Simulation summary

| compound | space group | functional | result | experiment |
|---|---|---|---|---|
| KNi2AlO6 | P-31m | r2SCAN+U | theoretical density 3.57 g/cc; energy above the convex hull of competing phases 19 meV/atom | - |
| Ni3Pt6AuB | Cmcm | r2SCAN meta-GGA | theoretical density 16.89 g/cc; cohesive energy (E_coh) 5.28 eV/atom; Fermi-level density of states 0.691 per eV per atom | - |
| Ac2MgHfTe6 | P21/c | r2SCAN+rVV10 | theoretical density 7.48 g/cc; energy above the convex hull of competing phases 25 meV/atom; cohesive energy (E_coh) 4.56 eV/atom | - |
| Zr5MnAl3 | P63/mcm | r2SCAN meta-GGA | theoretical density 5.57 g/cc; energy above the convex hull of competing phases 133 meV/atom; cohesive energy (E_coh) 5.01 eV/atom; Fermi-level density of states 0.61 per eV per atom | - |
| Ti2FeCo3 | R-3m | r2SCAN meta-GGA | theoretical density 7.15 g/cc; energy above the convex hull of competing phases 109 meV/atom; cohesive energy (E_coh) 4.94 eV/atom; Fermi-level density of states 0.94 per eV per atom | - |
| Cu3POSe3 | Cm | r2SCAN meta-GGA | theoretical density 5.22 g/cc; energy above the convex hull of competing phases 122 meV/atom; cohesive energy (E_coh) 3.60 eV/atom | - |
| Ga(SO4)F | C2/c | r2SCAN+rVV10 | theoretical density 3.86 g/cc; energy above the convex hull of competing phases -13 meV/atom; cohesive energy (E_coh) 4.55 eV/atom | - |
| CaMgSi | Pnma | DFT (PBEsol) | theoretical density 2.30 g/cc; energy above the convex hull of competing phases -70 meV/atom; Fermi-level density of states 0.06 per eV per atom | - |
| Sc2AsS | I41/amd | r2SCAN meta-GGA | theoretical density 4.27 g/cc; energy above the convex hull of competing phases 0 meV/atom; cohesive energy (E_coh) 5.35 eV/atom; Fermi-level density of states 0.38 per eV per atom | - |
| Ta3Au | P4/nmm | r2SCAN meta-GGA | theoretical density 17.29 g/cc; energy above the convex hull of competing phases 13 meV/atom; cohesive energy (E_coh) 6.92 eV/atom; Fermi-level density of states 0.75 per eV per atom | - |
| Sr5O(PO4)3 | P63/m | r2SCAN meta-GGA | theoretical density 4.06 g/cc; energy above the convex hull of competing phases 23 meV/atom; cohesive energy (E_coh) 5.73 eV/atom | - |
| ordered InAs0.25P0.75 | P63mc | r2SCAN+rVV10 | theoretical density 4.98 g/cc; energy above the convex hull of competing phases 8 meV/atom; cohesive energy (E_coh) 3.38 eV/atom | - |
| AcAl4 | I4/mmm | r2SCAN meta-GGA | theoretical density 4.96 g/cc; energy above the convex hull of competing phases -22 meV/atom; cohesive energy (E_coh) 3.93 eV/atom; Fermi-level density of states 0.36 per eV per atom | - |
| Cs2Cu2HgSeS2 | Cmcm | r2SCAN+rVV10 | theoretical density 5.03 g/cc; energy above the convex hull of competing phases 115 meV/atom; cohesive energy (E_coh) 3.08 eV/atom | - |
| NaRhSi | P4/nmm | r2SCAN meta-GGA | theoretical density 4.53 g/cc; energy above the convex hull of competing phases -8 meV/atom; cohesive energy (E_coh) 4.33 eV/atom; Fermi-level density of states 0.18 per eV per atom | - |
| NaAlSe2 | I4/mcm | r2SCAN+rVV10 | theoretical density 3.82 g/cc; energy above the convex hull of competing phases 11 meV/atom; cohesive energy (E_coh) 3.77 eV/atom | - |
| Pt3Ge | C2/m | r2SCAN meta-GGA | theoretical density 17.77 g/cc; energy above the convex hull of competing phases 3 meV/atom; cohesive energy (E_coh) 5.55 eV/atom; Fermi-level density of states 0.18 per eV per atom | - |
| KMg16Zn15Te31Br | Cm | HSEsol | theoretical density 4.55 g/cc; energy above the convex hull of competing phases 44 meV/atom | - |
| PbS | P-6m2 | r2SCAN meta-GGA | theoretical density 7.41 g/cc; energy above the convex hull of competing phases 51 meV/atom; cohesive energy (E_coh) 3.49 eV/atom | PbS (Fm-3m): density = 7.61 g/cm³ (298 K), cohesive energy = 574.2 kJ/mol (standard enthalpy of atomisation at 298 K) |
| MgIn8 | Immm | r2SCAN+rVV10 | theoretical density 6.99 g/cc; energy above the convex hull of competing phases 14 meV/atom; cohesive energy (E_coh) 2.58 eV/atom; Fermi-level density of states 0.39 per eV per atom | - |
| Ba2WRe2O12 | C2/c | DFT (PBEsol) | theoretical density 5.64 g/cc; energy above the convex hull of competing phases 20 meV/atom | - |
| Pd2PtSi | Pnma | r2SCAN meta-GGA | theoretical density 12.40 g/cc; energy above the convex hull of competing phases 9 meV/atom; cohesive energy (E_coh) 5.24 eV/atom; Fermi-level density of states 0.22 per eV per atom | - |
| Pd5Se4 | P42/m | r2SCAN meta-GGA | theoretical density 8.13 g/cc; energy above the convex hull of competing phases 65 meV/atom; Fermi-level density of states 0.34 per eV per atom | - |
| CaAuSb | P63/mmc | r2SCAN meta-GGA | theoretical density 7.75 g/cc; cohesive energy (E_coh) 3.60 eV/atom; Fermi-level density of states 0.035 per eV per atom | - |